{"formula": "pyrophanite (MnTiO3)", "sg": "R-3", "case": "neutral Mn vacancy, 40-atom cell", "xc": "PBE", "net μ_spin per cell [μ_B]": 3.003, "maximum local spin moment [μ_B]": 4.327}